Computed values

According to r2SCAN+rVV10, a freestanding (100)-oriented rutile TiO<sub>2</sub> (P42/mnm) film 6 cation layers thick (2×2 cell, with 3 × (O replaced by 2 F) on each face per 54 Å² cell) (remark: not checked against measurements) has a tensile (+) or compressive (−) surface stress along the cell's 5.90 Å axis of 0.31 N/m, a diagonal component of the surface stress tensor perpendicular to the 5.90 Å lattice vector (tension taken as positive) of 0.10 N/m and a magnitude of the surface shear stress along the 5.90 Å cell edge of 0.18 N/m.